AlCr8Ti3 (R3m, #160) by DFT (r2SCAN) => states at the Fermi level per eV per atom of its element (Ti 3d) 0.76, states at the Fermi level per eV per atom of its element (Cr 3d) 0.68, states at the Fermi level per eV per atom of its element (Al 3p) 0.096
MnNa4S8Sn3 (R-3m, #166) by DFT (r2SCAN) => states at the Fermi level per eV per atom of its element (Mn 3d) 0.16, states at the Fermi level per eV per atom of its element (Sn 5s) 0.51, states at the Fermi level per eV per atom of its element (Sn 5p) 0.023, states at the Fermi level per eV per atom of its element (S 3p) 0.29
Cu3Ga4IrY2 (P-4m2, #115) by DFT (r2SCAN) => states at the Fermi level per eV per atom of its element (Y 4d) 0.76, states at the Fermi level per eV per atom of its element (Ir 5d) 0.76, states at the Fermi level per eV per atom of its element (Cu 3d) 0.13, states at the Fermi level per eV per atom of its element (Ga 4s) 0.032, states at the Fermi level per eV per atom of its element (Ga 4p) 0.36
Pd6Cu5Sb (Cmmm) by DFT (r2SCAN) => states at the Fermi level per eV per atom of its element (Pd 4d) 0.21, states at the Fermi level per eV per atom of its element (Cu 3d) 0.14, states at the Fermi level per eV per atom of its element (Sb 5s) 0.082, states at the Fermi level per eV per atom of its element (Sb 5p) 0.46
Fe2Ni5Rh (Pbam, #55) by DFT (r2SCAN) => states at the Fermi level per eV per atom of its element (Fe 3d) 0.19, states at the Fermi level per eV per atom of its element (Ni 3d) 0.41, states at the Fermi level per eV per atom of its element (Rh 4d) 0.35
Au3Pd3Zn2 (P-62m, #189) by DFT (r2SCAN) => states at the Fermi level per eV per atom of its element (Pd 4d) 0.18, states at the Fermi level per eV per atom of its element (Au 5d) 0.091, states at the Fermi level per eV per atom of its element (Zn 3d) 0.005
Ag5Zn (P4/mmm, #123) by DFT (r2SCAN) => states at the Fermi level per eV per atom of its element (Ag 4d) 0.037, states at the Fermi level per eV per atom of its element (Zn 3d) 0.005
CaIn8Bi6 (R-3) by r2SCAN+rVV10 => states at the Fermi level per eV per atom of its element (Ca 3d) 0.17, states at the Fermi level per eV per atom of its element (In 5s) 0.20, states at the Fermi level per eV per atom of its element (In 5p) 0.27, states at the Fermi level per eV per atom of its element (Bi 6s) 0.055, states at the Fermi level per eV per atom of its element (Bi 6p) 0.25
CuNiS2 (I-42d, #122) by DFT (r2SCAN) => states at the Fermi level per eV per atom of its element (Cu 3d) 0.32, states at the Fermi level per eV per atom of its element (Ni 3d) 1.03, states at the Fermi level per eV per atom of its element (S 3p) 0.50
CaIn6Mg5 (Immm, #71) by DFT (r2SCAN) => states at the Fermi level per eV per atom of its element (Ca 3d) 0.51, states at the Fermi level per eV per atom of its element (In 5s) 0.086, states at the Fermi level per eV per atom of its element (In 5p) 0.46
Nb2NiRh3 (Cmmm, #65) by DFT (r2SCAN) => states at the Fermi level per eV per atom of its element (Nb 4d) 1.18, states at the Fermi level per eV per atom of its element (Ni 3d) 0.47, states at the Fermi level per eV per atom of its element (Rh 4d) 0.52
ZrAu3 (Pmmn) by DFT (r2SCAN) => states at the Fermi level per eV per atom of its element (Zr 4d) 1.18, states at the Fermi level per eV per atom of its element (Au 5d) 0.092